Simulation summary

Within PBEsol, the (11$\bar{2}$0) ordered Cd$_{0.5}$Hg$_{0.5}$S$_{0.5}$Se$_{0.5}$ surface (R3m) (4.2 Å film) is found to have a surface energy γ of 0.23 J/m².
the (11$\bar{2}$0) InAlCTe surface (R3m) (7.2 Å film) was studied in PBEsol, where its surface energy γ equals 0.43 J/m².
The (010) surface of Ta2O5 (Pmmn) (6.5 Å film) was studied in PBEsol, where its surface energy γ equals 0.78 J/m².
Within SevenNet-0 (machine-learned potential), the (110) fcc iron surface (Fm$\bar{3}$m) (4.9 Å film) is found to have a surface energy γ of 1.89 J/m². When Fe (γ, Fm-3m) is measured, the mean surface energy is 2.1 J/m² (polycrystal).
Within LAK, the (001) surface of PtSnS (P213) (12.2 Å film) (remark: doubtful: it includes the strain energy of another functional's geometry) is found to have a surface energy γ of 0.92 J/m².
Within PET-OMat-S (machine-learned potential), the (010) SnSi$_2$CGe$_2$ surface (Imm2) (5.8 Å film) is found to have a surface energy γ of 0.93 J/m².
The (110) surface of CoNiAl2 (Pmm2) (4.3 Å film) was studied in PBE, where its surface energy γ equals 1.32 J/m².
Within LDA, the (001) TiW surface (P2$_1$/m) (20.5 Å film) (remark: doubtful: it includes the strain energy of another functional's geometry) is found to have a surface energy γ of 2.60 J/m².
Within PBE+D3(BJ), the (100) Au$_9$HgSn$_2$ surface (C2) (13.1 Å film) (remark: doubtful: it includes the strain energy of another functional's geometry) is found to have a surface energy γ of 1.05 J/m².
the (110) Ca$_3$BN$_3$ surface (P4/mmm) (7.6 Å film) was studied in PET-OMat-S (machine-learned potential), where its surface energy γ equals 0.58 J/m².
The (100) surface of NaAlGe (P4/nmm) (6.2 Å film) was studied in PBEsol, where its surface energy γ equals 0.69 J/m².
Within PET-OMat-S (machine-learned potential), the (11$\bar{2}$0) KMgAs surface (P6$_3$mc) (4.5 Å film) is found to have a surface energy γ of 0.35 J/m².
Within MACE-MPA-0 (machine-learned potential), the (110) CoMn surface (Pm$\bar{3}$m) (7.9 Å film) is found to have a surface energy γ of 2.09 J/m².
Within CHGNet 0.3.0 (machine-learned potential), the (10-10) surface of NiAs-type CrTe (P63/mmc) (7.0 Å film) is found to have a surface energy γ of 0.17 J/m².
the (100) Na$_4$AgCl$_5$ surface (Immm) (8.0 Å film) was studied in PET-OMat-S (machine-learned potential), where its surface energy γ equals 0.29 J/m².
The (001) surface of Zr2Ag (I4/mmm) (6.0 Å film) was studied in PBE (remark: doubtful: it includes the strain energy of another functional's geometry), where its surface energy γ equals 2.21 J/m².
Within PBEsol+D3, the (110) surface of zinc-blende AlAs (F-43m) (4.1 Å film) is found to have a surface energy γ of 0.84 J/m².
Within PET-OMat-S (machine-learned potential), the (110) tungsten phosphide surface (I4$_1$md) (6.8 Å film) is found to have a surface energy γ of 1.88 J/m².
Within PET-OMat-S (machine-learned potential), the (11$\bar{2}$0) ordered Hf$_{0.5}$Zr$_{0.5}$N surface (P$\bar{6}$m2) (6.3 Å film) is found to have a surface energy γ of 1.89 J/m².
Within PET-OMAD-S+D3(BJ) (machine-learned potential), the (0001) α-quartz germanium dioxide surface (7.5 Å film) is found to have a surface energy γ of 1.10 J/m².
the (010) Ag$_2$GeS$_3$ surface (Cmc2$_1$) (3.5 Å film) was studied in PBEsol (remark: doubtful: it includes the strain energy of another functional's geometry), where its surface energy γ equals 0.32 J/m².
Within r2SCAN, the (010) FeB-type YNi surface (8.2 Å film) is found to have a surface energy γ of 1.38 J/m².
Within PBE, the (110) ordered GaP$_{0.5}$As$_{0.5}$ surface (Pmc2$_1$) (10.3 Å film) is found to have a surface energy γ of 0.54 J/m².
the (11$\bar{2}$0) SrCuSb surface (P6$_3$/mmc) (8.9 Å film) was studied in r2SCAN (remark: doubtful: it includes the strain energy of another functional's geometry), where its surface energy γ equals 0.86 J/m².